First-principles data

phosphosilicate glass with one P to eight Si (modelled as Si32P4O74), reaction Si-O + H2S → Si-SH + H-O of one molecule with one Si-O bond, at one 1.63 Å bond picked for a low product, with the attacked Si bonded to 4 O, and the leaving O to 2 Si at an angle of 137° to the bond | r2SCAN on r2SCAN+rVV10 geometries (remark: the same calculation in r2SCAN+rVV10 missed its lab check on reaction energies; the glass is a bond-switching model) | product-state energy with the free molecule plus empty glass as the zero of energy (negative = more stable) 0.38 eV
Ti$_2$CN in I4$_1$/amd, #141, interstitial Mg atom, alloy with an ordered atomic arrangement | RPBE on r2SCAN geometries (remark: not checked against measurements) | dissolution energy of Mg, referenced to bulk Mg 8.54 eV